Task: estimate the r2SCAN+SOC result for Cs2ThH2S4 (P-1).
Answer: calculated bandgap energy 3.13 eV

Q: What does DFT-r2SCAN give for Pb5S2Se3 (Immm)?
A: The heat of formation is -0.68 eV per atom.

Q: What does rev-vdW-DF2 give for an atomically thin sheet of Sc2CF2 (R-3m) (2-layer slab)?
A: The energy of cleavage is 0.22 J/m^2.

Q: What does DFT-PBEsol give for the (100) surface of LiEuO2 (Pnma) (5.6 Å film)?
A: The nearest-neighbor distance averaged over all atoms is 1.856 Å, the separation of the film's two opposite outermost atomic planes is 4.341 Å and the minimum distance between any two atoms is 1.720 Å.

Q: What does PET-OMat-S (machine-learned potential) give for Hg substituting for Al (site 1 of 3) in WAl5 (P6322) (1 in 30)?
A: The substitution energy E_sub is 1.87 eV.

Task: estimate the PET-OMAD-S (machine-learned potential) result for Cu4Zn2SnPbS8 (Pm).
Answer: heat of formation -0.43 eV per atom

Q: What does DFT-PBEsol give for a neutral V_Ru center (site 2 of 2) in Y3RuO6 (R-3) (40-atom supercell) (remark: doubtful: the moment doesn't fit the electron count, so bands are partly filled on this k-mesh)?
A: The net spin magnetic moment per cell is 3.269 μ_B and the max. atomic spin moment ms is 0.707 μ_B.

Task: estimate the r2SCAN+rVV10 result for germanium dioxide (001) (C2/m) (thickness t = 19.6 Å) (remark: doubtful: the cell isn't fully relaxed).
Answer: ionisation energy 8.67 eV